Computed values

Calculations on Bi$_{2}$La (Pnnm) with r²SCAN+rVV10 yield a ρ of 9.63 g cm⁻³, an energy relative to competing phases of -16 meV atom⁻¹, an energy of cohesion of 3.99 eV per atom and a Fermi-level density of states of 0.42 per eV per atom.

With DFT (PBE), we obtain for Al$_{3}$Ca$_{2}$Ru (R$\bar{3}$m) (non-spin-polarized) a ρ of 3.66 g cm⁻³, an energy of cohesion of 3.83 eV per atom and a Fermi-level density of states of 0.79 per eV per atom.

Experiment gives CsCaBr3 (Pm-3m) a density of 3.72 g/cm³ (Eu2+-doped). Calculations on caesium calcium bromide (CsCaBr$_{3}$) (Cmcm) with r²SCAN+rVV10 yield a ρ of 3.93 g cm⁻³, an energy relative to competing phases of 10 meV atom⁻¹ and an energy of cohesion of 3.73 eV per atom.

With r²SCAN+U, we obtain for Sr2MnTcO6 (I4/mmm) a ρ of 5.80 g cm⁻³ and a Fermi-level density of states of 0.322 per eV per atom.

With r2SCAN meta-GGA, we obtain for AsINa$_{4}$ (I4$_{1}$/amd) a ρ of 2.64 g cm⁻³, an energy relative to competing phases of 27 meV atom⁻¹ and an energy of cohesion of 2.24 eV per atom.

Calculations on InPtSc$_{2}$ (P4/mmm) with r2SCAN meta-GGA yield a ρ of 8.23 g cm⁻³, an energy of cohesion of 4.96 eV per atom and a Fermi-level density of states of 0.694 per eV per atom.

Experiment gives TlMnCl3 (phase not stated) a density of 4.856 g/cm³ (298 K, from lattice constants). With DFT (PBE), we obtain for cubic perovskite TlMnCl3 (Pm-3m) a ρ of 4.75 g cm⁻³, an energy relative to competing phases of 11 meV atom⁻¹ and an energy of cohesion of 3.13 eV per atom.

Calculations on Fe3O2Br5 (Cm) with r²SCAN+U+rVV10 yield a ρ of 3.59 g cm⁻³ and an energy relative to competing phases of 169 meV atom⁻¹.

With DFT (PBE), we obtain for GeIrSc (Pnma) a ρ of 10.13 g cm⁻³, an energy relative to competing phases of -62 meV atom⁻¹, an energy of cohesion of 6.00 eV per atom and a Fermi-level density of states of 0.29 per eV per atom.

Calculations on Ir$_{6}$Mn$_{6}$Tc (I4/mmm) with r2SCAN meta-GGA yield a ρ of 14.62 g cm⁻³, an energy of cohesion of 5.67 eV per atom and a Fermi-level density of states of 0.537 per eV per atom.

With r2SCAN meta-GGA, we obtain for CrLaN$_{4}$Y (Cmcm) a ρ of 5.48 g cm⁻³, an energy relative to competing phases of 62 meV atom⁻¹ and an energy of cohesion of 5.69 eV per atom.

Calculations on BeMn$_{4}$Se$_{5}$ (I$\bar{4}$) with r²SCAN+rVV10 yield a ρ of 4.53 g cm⁻³, an energy relative to competing phases of 38 meV atom⁻¹ and an energy of cohesion of 4.02 eV per atom.

With r2SCAN meta-GGA, we obtain for Ca$_{2}$LiOs$_{3}$ (P6$_{3}$/mmc) a ρ of 10.11 g cm⁻³, an energy relative to competing phases of 23 meV atom⁻¹, an energy of cohesion of 5.00 eV per atom and a Fermi-level density of states of 0.36 per eV per atom.

In experiments on NaCrS2 (R-3m), the density is 3.3 g/cm³ (caswellsilverite, calculated from cell, X-ray). With r²SCAN+rVV10, we obtain for O3-type sodium chromium disulfide a ρ of 3.28 g cm⁻³ and an energy of cohesion of 4.04 eV per atom.

With r2SCAN meta-GGA, we obtain for NaCu(CN)2 (C2/m) a ρ of 2.37 g cm⁻³ and an energy of cohesion of 5.02 eV per atom.

Measurements on BeSO4 (tetragonal, I-4) find a density of 2.443 g/cm³. Calculations on beryllium sulphate (BeSO$_{4}$) (P3$_{1}$21) with r2SCAN meta-GGA yield a ρ of 2.75 g cm⁻³, an energy relative to competing phases of 11 meV atom⁻¹ and an energy of cohesion of 4.99 eV per atom.

Calculations on CuF$_{9}$Li$_{7}$ (Cm) with r2SCAN meta-GGA yield a ρ of 3.10 g cm⁻³, an energy relative to competing phases of 61 meV atom⁻¹ and an energy of cohesion of 4.22 eV per atom.

With r2SCAN meta-GGA, we obtain for Mg2TeI2 (Ibam) a ρ of 3.87 g cm⁻³ and an energy of cohesion of 2.72 eV per atom.

Experiment gives InPO4·H2O (P-1) a density of 4.088 g/cm³ (triclinic, calculated from X-ray cell). Calculations on InPO$_{4}$·H$_{2}$O (P$\bar{1}$) with r²SCAN+rVV10 yield a ρ of 4.17 g cm⁻³, an energy relative to competing phases of -8 meV atom⁻¹ and an energy of cohesion of 4.70 eV per atom.

With r²SCAN+rVV10, we obtain for Cs3HgBr5 (Pnma) a ρ of 4.61 g cm⁻³, an energy relative to competing phases of 6 meV atom⁻¹ and an energy of cohesion of 2.72 eV per atom.

With r2SCAN meta-GGA, we obtain for BrEu$_{2}$P (R$\bar{3}$m) a ρ of 5.91 g cm⁻³, an energy relative to competing phases of -51 meV atom⁻¹, an energy of cohesion of 4.09 eV per atom and a Fermi-level density of states of 0.36 per eV per atom.

In the lab, Sn2P2S6 (Pc) shows a density of 3.56 g/cm³. Calculations on Sn2P2S6 (Cc) with r²SCAN+rVV10 yield a ρ of 3.28 g cm⁻³, an energy relative to competing phases of 18 meV atom⁻¹ and an energy of cohesion of 3.66 eV per atom.

Calculations on CoNi$_{4}$Si (Amm2) with r2SCAN meta-GGA yield a ρ of 8.45 g cm⁻³, an energy of cohesion of 4.88 eV per atom and a Fermi-level density of states of 0.604 per eV per atom.

Calculations on Cd(OH)F·H$_{2}$O (Cm) with r²SCAN+D4 yield a ρ of 3.97 g cm⁻³ and an energy relative to competing phases of 45 meV atom⁻¹.

Calculations on BC$_{2}$Sc$_{2}$ (I4/mmm) with r2SCAN meta-GGA yield a ρ of 3.50 g cm⁻³, an energy relative to competing phases of -21 meV atom⁻¹, an energy of cohesion of 6.60 eV per atom and a Fermi-level density of states of 0.35 per eV per atom.

Measurements on KLaO2 (R-3m) find a density of 4.68 g/cm³ (α-NaFeO2 type, powder, directly measured, not X-ray density). Calculations on KLaO$_{2}$ (R$\bar{3}$m) with DFT (PBE) yield a ρ of 4.59 g cm⁻³, an energy relative to competing phases of -104 meV atom⁻¹ and an energy of cohesion of 5.47 eV per atom.

Calculations on ScCu2Si2 (I4/mmm) with r2SCAN meta-GGA yield a ρ of 5.23 g cm⁻³, an energy relative to competing phases of -35 meV atom⁻¹, an energy of cohesion of 4.76 eV per atom and a Fermi-level density of states of 0.20 per eV per atom.

With r2SCAN meta-GGA, we obtain for CuS$_{2}$Sc (P3m1) a ρ of 3.91 g cm⁻³, an energy relative to competing phases of 23 meV atom⁻¹ and an energy of cohesion of 4.93 eV per atom.

Calculations on Al3V(OH)12 (P1) with r²SCAN+rVV10 yield a ρ of 2.93 g cm⁻³, an energy relative to competing phases of 31 meV atom⁻¹ and an energy of cohesion of 4.63 eV per atom.

With r²SCAN+U, we obtain for BFe$_{2}$O$_{12}$Te$_{4}$ (I2$_{1}$2$_{1}$2$_{1}$) a ρ of 4.62 g cm⁻³.

With r²SCAN+rVV10, we obtain for Ag$_{2}$K$_{3}$Te$_{6}$ (I4/mmm) a ρ of 5.12 g cm⁻³, an energy relative to competing phases of 11 meV atom⁻¹, an energy of cohesion of 2.80 eV per atom and a Fermi-level density of states of 0.38 per eV per atom.

Calculations on In$_{4}$K$_{3}$Li$_{5}$ (I222) with r2SCAN meta-GGA yield a ρ of 2.94 g cm⁻³, an energy relative to competing phases of 76 meV atom⁻¹, an energy of cohesion of 1.88 eV per atom and a Fermi-level density of states of 0.02 per eV per atom.